free-standing (100) slab of polar orthorhombic (Pca21) ZrO2 with 6 cation layers, polar axis ∥ c, 2 O_ads (peroxide)/26 Å² on each face
functional: r2SCAN+rVV10
remark: not checked against measurements
surface stress along the cell's 5.06 Å edge (positive if tensile): -1.43 N/m
surface stress perpendicular to the cell's 5.06 Å edge (positive if tensile): -1.54 N/m
magnitude of the shear surface stress along the cell's 5.06 Å edge: 2.76 N/m

a free-standing (110) film of 7 cation layers cut from polar orthorhombic (Pca21) Hf0.5Zr0.5O2, polar axis c, Hf and Zr in alternate planes, bare
functional: r2SCAN+rVV10
remark: not checked against measurements
surface stress along the cell's 5.06 Å edge (positive if tensile): -1.82 N/m
surface stress perpendicular to the cell's 5.06 Å edge (positive if tensile): 3.65 N/m
magnitude of the shear surface stress along the cell's 5.06 Å edge: 0.77 N/m